Computed values

Calculations on I$_3$In [Fddd] with Boltzmann equation in r2SCAN yield a wave-like tunneling fraction of the lattice thermal conductivity at 300 K calculated with r2SCAN of 20 %, a ratio of κ$_L$ in the most conductive direction to that in the least conductive at 300 K (Boltzmann transport, r²SCAN) of 1.67, a 300 K lattice thermal conductivity (LTC) in the lowest-κ direction from r2SCAN Boltzmann transport calculations of 0.46 W/m·K, a r2SCAN average phonon linewidth-to-frequency ratio at 300 K of 4.3 % and a r2SCAN BTE lattice thermal conductivity at 300 K, averaged over x, y and z of 0.65 W/m·K.
As measured, AlF3 (phase not stated) has a thermal conductivity of 0.31 W/(m K) (cross-plane, 0.194-0.544 um film on sapphire). Calculations on AlF3 [Cmcm] with Boltzmann equation in r2SCAN yield a wave-like tunneling fraction of the lattice thermal conductivity at 300 K calculated with r2SCAN of 9.00 %, a ratio of κ$_L$ in the most conductive direction to that in the least conductive at 300 K (Boltzmann transport, r²SCAN) of 1.54, a 300 K lattice thermal conductivity (LTC) in the lowest-κ direction from r2SCAN Boltzmann transport calculations of 8.71 W/m·K, a r2SCAN average phonon linewidth-to-frequency ratio at 300 K of 1.2 % and a r2SCAN BTE lattice thermal conductivity at 300 K, averaged over x, y and z of 10.73 W/m·K.
Calculations on Hg2Ge2AsP3 [C2] with Boltzmann equation in r2SCAN yield a wave-like tunneling fraction of the lattice thermal conductivity at 300 K calculated with r2SCAN of 3.00 % and a r2SCAN average phonon linewidth-to-frequency ratio at 300 K of 1.5 %.
Experimentally, SiC (6H, P63mc) has a thermal conductivity of 4.9 W/(cm K) (300 K). Calculations on 2H-SiC [P63mc] with Boltzmann equation in r2SCAN yield a wave-like tunneling fraction of the lattice thermal conductivity at 300 K calculated with r2SCAN of 0.00 %, a ratio of κ$_L$ in the most conductive direction to that in the least conductive at 300 K (Boltzmann transport, r²SCAN) of 1.17, a 300 K lattice thermal conductivity (LTC) in the lowest-κ direction from r2SCAN Boltzmann transport calculations of 428.99 W/m·K, a r2SCAN average phonon linewidth-to-frequency ratio at 300 K of 0.1 % and a r2SCAN BTE lattice thermal conductivity at 300 K, averaged over x, y and z of 477.40 W/m·K.